DFT results

Formula, Space group, Theory, Calculated band gap [eV]
SnGeSe4, C2/m, TPSSh, 0.7